Q: What does r2SCAN give for an O atom (bonded to 4 In at 2.13 to 2.32 Å) in a-InZnO (In:Zn = 1:1) (melt-quench model no. 7, without defects) (remark: such values missed their lab check; a learned potential made the glass)?
A: The ¹⁷O NMR quadrupolar coupling parameter C_Q is -3.13 MHz and the asymmetry η_Q of the quadrupole coupling tensor is 0.80.

Q: What does r2SCAN give for an O atom (neighbours Ga at 1.92 Å (which has 6 O), Ga at 1.97 Å (5 O), In at 2.06 Å (5 O); 2.52 Å from the defect) at an O vacancy (charge 0; the missing O was bonded to 2 In and 1 Ga; nearest metals Ga at 1.5 Å, In at 1.9 Å, In at 2.4 Å, In at 3.2 Å and Ga at 3.3 Å) in a-InGaO (In:Ga = 2:1) (remark: such values missed their lab check; a learned potential made the glass)?
A: The ¹⁷O NMR quadrupolar coupling parameter C_Q is 4.03 MHz and the asymmetry η_Q of the quadrupole coupling tensor is 0.45.

Q: What does HSE06 on r2SCAN geometries give for an O atom (bonded to 1 In, 1 Ga and 1 Zn at 1.83 to 2.00 Å) in amorphous In-Ga-Zn oxide (In:Ga:Zn = 1:4:1) (defect-free, quenched sample 7) (remark: such values missed their lab check; a learned potential made the glass)?
A: The ¹⁷O NMR quadrupolar coupling parameter C_Q is 5.93 MHz.

Task: estimate the r2SCAN result for an O atom (bonded to 1 In and 2 Ga; 3.39 Å from the defect) at interstitial H (charge -1; as H on metal; nearest metals In at 1.7 Å, Ga at 2.5 Å, Ga at 3.1 Å, Ga at 3.1 Å and In at 3.2 Å) in amorphous InGaZnO_x (In/Ga/Zn molar ratio 1/2/1) (remark: such values missed their lab check; a learned potential made the glass; usually not the lowest form at this charge).
Answer: ¹⁷O NMR quadrupolar coupling parameter C_Q 5.78 MHz and asymmetry η_Q of the quadrupole coupling tensor 0.07

Q: What does HSE06 on r2SCAN geometries give for an O atom (bonded to 1 In and 3 Zn at 1.96 to 2.16 Å) in amorphous InGaZnO_x (In/Ga/Zn molar ratio 2/1/2) (melt-quench model no. 6, without defects) (remark: such values missed their lab check; a learned potential made the glass)?
A: The ¹⁷O NMR quadrupolar coupling parameter C_Q is 3.39 MHz.

Q: What does LAK on r2SCAN geometries give for an O atom (bonded to 3 In and 1 Zn; 3.06 Å from the defect) at an O vacancy holding two H (charge 0; as two H on metals; the missing O was bonded to 1 In, 1 Ga and 2 Zn; nearest metals Ga at 1.6 Å, Zn at 1.9 Å, In at 2.5 Å, Zn at 2.7 Å and Zn at 3.4 Å) in amorphous InGaZnO_x (In/Ga/Zn molar ratio 4/2/3) (remark: such values missed their lab check; a learned potential made the glass; the sign means little, as η is near 1)?
A: The ¹⁷O NMR quadrupolar coupling parameter C_Q is 2.24 MHz.

Q: What does LAK on r2SCAN geometries give for an O atom (bonded to 1 In and 2 Zn; to 2 In and 2 Zn without the defect; 2.69 Å from the defect) at an O vacancy (charge +2; the missing O was bonded to 4 Zn; nearest metals Zn at 2.0 Å, Zn at 2.1 Å, Zn at 2.1 Å, Zn at 2.3 Å and Ga at 3.3 Å) in amorphous InGaZnO_x (In/Ga/Zn molar ratio 5/1/6) (remark: such values missed their lab check; a learned potential made the glass)?
A: The ¹⁷O NMR quadrupolar coupling parameter C_Q is -4.86 MHz.

Q: What does r2SCAN give for an O atom (bonded to 1 In, 1 Ga and 1 Zn at 1.81 to 2.12 Å) in amorphous In-Ga-Zn oxide (In:Ga:Zn = 2:1:3) (defect-free, quenched sample 5) (remark: such values missed their lab check; a learned potential made the glass)?
A: The ¹⁷O NMR quadrupolar coupling parameter C_Q is 4.26 MHz and the asymmetry η_Q of the quadrupole coupling tensor is 0.46.

Task: estimate the HSE06 on r2SCAN geometries result for an O atom (bonded to 1 In and 2 Zn; 3.70 Å from the defect) at an O vacancy holding one H (charge -1; as H on metal; the missing O was bonded to 2 In, 1 Ga and 1 Zn; nearest metals In at 1.8 Å, Zn at 1.9 Å, Ga at 2.3 Å, In at 2.6 Å and Zn at 3.0 Å) in amorphous InGaZnO4 (a-InGaZnO4) (remark: such values missed their lab check; a learned potential made the glass; it may ionize in a larger cell; metals trap two of the electrons, and in HSE06 such forms are almost never as stable as charge +1).
Answer: ¹⁷O NMR quadrupolar coupling parameter C_Q 2.79 MHz

Q: What does HSE06 on r2SCAN geometries give for an O atom (bonded to 2 In and 1 Zn; 3.07 Å from the defect) at an O vacancy with one H 3.7 Å away (charge -1; as H on metal; the missing O was bonded to 4 In; the metals nearest to the vacant site are Ga at 1.7 Å, In at 1.7 Å, In at 1.8 Å, In at 3.2 Å and Zn at 3.6 Å) in amorphous InGaZnO_x (In/Ga/Zn molar ratio 4/1/1) (remark: such values missed their lab check; a learned potential made the glass; it may ionize in a larger cell; metals trap two of the electrons, and in HSE06 such forms are almost never as stable as charge +1)?
A: The ¹⁷O NMR quadrupolar coupling parameter C_Q is 5.03 MHz.

Q: What does HSE06 on r2SCAN geometries give for an O atom (bonded to 4 In; 2.52 Å from the defect) at an O vacancy holding one H (charge -1; as H on metal; the missing O was bonded to 4 In; nearest metals In at 1.9 Å, In at 2.2 Å, In at 2.4 Å, In at 2.4 Å and In at 3.4 Å) in amorphous In2O3 (a-In2O3) (remark: such values missed their lab check; a learned potential made the glass; it may ionize in a larger cell; metals trap two of the electrons, and in HSE06 such forms are almost never as stable as charge +1; includes a lasting rearrangement of the glass)?
A: The ¹⁷O NMR quadrupolar coupling parameter C_Q is 2.63 MHz.

Task: estimate the HSE06 on r2SCAN geometries result for an O atom (bonded to 1 In, 2 Ga and 1 Zn at 1.85 to 2.22 Å) in amorphous InGaZnO_x (In/Ga/Zn molar ratio 2/3/1) (melt-quench model no. 7, without defects) (remark: such values missed their lab check; a learned potential made the glass).
Answer: ¹⁷O NMR quadrupolar coupling parameter C_Q 2.52 MHz

Q: What does r2SCAN give for an O atom (bonded to 2 In and 2 Zn; 2.88 Å from the defect) at interstitial H (charge -1; as H on metal; nearest metals Zn at 1.7 Å, Zn at 1.8 Å, In at 2.9 Å, Zn at 3.0 Å and Zn at 3.2 Å) in amorphous In-Zn oxide (In:Zn = 1:2) (remark: such values missed their lab check; a learned potential made the glass; usually not the lowest form at this charge)?
A: The ¹⁷O NMR quadrupolar coupling parameter C_Q is 2.64 MHz and the asymmetry η_Q of the quadrupole coupling tensor is 0.48.

Q: What does r2SCAN give for an O atom (bonded to 2 In and 1 Ga; 3.58 Å from the defect) at interstitial H (charge -1; as H on metal; nearest metals In at 1.8 Å, In at 2.0 Å, Ga at 2.9 Å, In at 3.1 Å and In at 3.3 Å) in a-InGaO (In:Ga = 3:1) (remark: such values missed their lab check; a learned potential made the glass; usually not the lowest form at this charge)?
A: The ¹⁷O NMR quadrupolar coupling parameter C_Q is 5.28 MHz and the asymmetry η_Q of the quadrupole coupling tensor is 0.64.

Q: What does HSE06 on r2SCAN geometries give for an O atom (neighbours In at 1.99 Å (which has 4 O), In at 2.15 Å (5 O), In at 2.21 Å (5 O); 1.94 Å from the defect) at an O vacancy (charge +2; the missing O was bonded to 3 In; nearest metals In at 1.9 Å, In at 2.0 Å, In at 2.2 Å, In at 3.7 Å and In at 3.9 Å) in a-InZnO (In:Zn = 5:1) (remark: such values missed their lab check; a learned potential made the glass)?
A: The ¹⁷O NMR quadrupolar coupling parameter C_Q is 6.99 MHz and the asymmetry η_Q of the quadrupole coupling tensor is 0.15.

Task: estimate the r2SCAN result for an O atom (bonded to 2 In and 2 Ga; 3.52 Å from the defect) at an O vacancy with one H 2.7 Å away (charge -1; as H on metal; the missing O was bonded to 1 In and 2 Ga; the metals nearest to the vacant site are Ga at 0.8 Å, In at 2.3 Å, Ga at 2.8 Å, Ga at 3.2 Å and Ga at 3.5 Å) in amorphous In-Ga oxide (In:Ga = 1:2) (remark: such values missed their lab check; a learned potential made the glass; metals trap two of the electrons, and in HSE06 such forms are almost never as stable as charge +1).
Answer: ¹⁷O NMR quadrupolar coupling parameter C_Q 3.24 MHz and asymmetry η_Q of the quadrupole coupling tensor 0.27

Task: estimate the HSE06 on r2SCAN geometries result for an O atom (bonded to 1 Ga and 2 Zn at 1.84 to 1.98 Å) in amorphous InGaZnO_x (In/Ga/Zn molar ratio 1/3/6) (melt-quench model no. 8, without defects) (remark: such values missed their lab check; a learned potential made the glass; the sign means little, as η is near 1).
Answer: ¹⁷O NMR quadrupolar coupling parameter C_Q -4.62 MHz

Task: estimate the LAK on r2SCAN geometries result for an O atom (bonded to 3 Ga; 3.74 Å from the defect) at interstitial H (charge -1; as a hydroxyl; nearest metals Zn at 2.3 Å, Ga at 2.4 Å, Zn at 2.9 Å, Ga at 2.9 Å and Ga at 3.1 Å) in amorphous Ga-Zn oxide (Ga:Zn = 2:1) (remark: such values missed their lab check; a learned potential made the glass; metals trap two of the electrons; includes a lasting rearrangement of the glass).
Answer: ¹⁷O NMR quadrupolar coupling parameter C_Q 4.99 MHz

Q: What does r2SCAN give for an O atom (bonded to 2 In, 1 Ga and 1 Zn; 2.37 Å from the defect) at an O vacancy holding one H (charge -1; as H on metal; the missing O was bonded to 3 In and 1 Zn; nearest metals Zn at 1.7 Å, In at 1.9 Å, In at 2.0 Å, In at 2.4 Å and Ga at 3.7 Å) in amorphous InGaZnO_x (In/Ga/Zn molar ratio 2/1/1) (remark: such values missed their lab check; a learned potential made the glass; it may ionize in a larger cell; metals trap two of the electrons, and in HSE06 such forms are almost never as stable as charge +1; the sign means little, as η is near 1)?
A: The ¹⁷O NMR quadrupolar coupling parameter C_Q is 3.28 MHz and the asymmetry η_Q of the quadrupole coupling tensor is 0.96.

Task: estimate the LAK on r2SCAN geometries result for an O atom (bonded to 2 In and 1 Ga; 3.67 Å from the defect) at interstitial H (charge -1; as a hydroxyl; nearest metals Ga at 2.6 Å, In at 2.7 Å, In at 2.9 Å, In at 2.9 Å and Ga at 2.9 Å) in a-InGaO (In:Ga = 1:1) (remark: such values missed their lab check; a learned potential made the glass; metals trap two of the electrons, and in HSE06 such forms are almost never as stable as charge +1).
Answer: ¹⁷O NMR quadrupolar coupling parameter C_Q 4.95 MHz

Task: estimate the r2SCAN result for an O atom (bonded to 1 In and 2 Ga; 3.73 Å from the defect) at interstitial H (charge -1; as a hydroxyl; nearest metals Ga at 2.3 Å, Ga at 2.7 Å, Ga at 2.7 Å, Ga at 2.7 Å and In at 2.8 Å) in a-InGaO (In:Ga = 1:5) (remark: such values missed their lab check; a learned potential made the glass; metals trap two of the electrons, and in HSE06 such forms are almost never as stable as charge +1; includes a lasting rearrangement of the glass; the sign means little, as η is near 1).
Answer: ¹⁷O NMR quadrupolar coupling parameter C_Q -4.48 MHz and asymmetry η_Q of the quadrupole coupling tensor 0.93

Task: estimate the r2SCAN result for an O atom (bonded to 3 In; 2.50 Å from the defect) at interstitial H (charge +1; as a hydroxyl; nearest metals In at 2.6 Å, In at 2.6 Å, In at 2.6 Å, In at 2.7 Å and Zn at 2.8 Å) in a-InZnO (In:Zn = 2:1) (remark: such values missed their lab check; a learned potential made the glass; includes a lasting rearrangement of the glass).
Answer: ¹⁷O NMR quadrupolar coupling parameter C_Q 4.98 MHz and asymmetry η_Q of the quadrupole coupling tensor 0.46

Q: What does LAK on r2SCAN geometries give for an O atom (bonded to 4 Zn; 3.89 Å from the defect) at interstitial H (charge -1; as H on metal; nearest metals Zn at 1.6 Å, Zn at 2.0 Å, Zn at 2.7 Å, Zn at 2.9 Å and Zn at 3.0 Å) in a-GaZnO (Ga:Zn = 1:2) (remark: such values missed their lab check; a learned potential made the glass; usually not the lowest form at this charge; includes a lasting rearrangement of the glass)?
A: The ¹⁷O NMR quadrupolar coupling parameter C_Q is 0.98 MHz.

Task: estimate the r2SCAN result for an O atom (bonded to 1 In and 3 Zn at 1.90 to 2.64 Å) in amorphous InGaZnO_x (In/Ga/Zn molar ratio 5/1/3) (melt-quench model no. 6, without defects) (remark: such values missed their lab check; a learned potential made the glass).
Answer: ¹⁷O NMR quadrupolar coupling parameter C_Q 5.45 MHz and asymmetry η_Q of the quadrupole coupling tensor 0.47